Simulation summary

At the ωB97M-V/C-PCM//B3LYP-D4 level, the aq. reaction producing HCl + GeH2(OH)(OGeH3) from HOCl + GeH2(OH)(GeH3) (in pure water, 1 M undissociated molecules, continuum solvation only) (remark: checked against only a few measurements) shows a free-energy change ΔG from reactants to products at 25 °C of -285.5 kJ mol⁻¹.
At the LC-ωPBE-D3(BJ)/SMD//B3LYP-D4 level, the aqueous reaction [BF3(OSiH3)]⁻ + H2O → [BF3(OH)]⁻ + SiH3(OH) (in pure water, 1 M undissociated molecules, continuum solvation only) (remark: checked against only a few measurements) shows a free-energy change ΔG from reactants to products at 25 °C of 2.0 kJ mol⁻¹.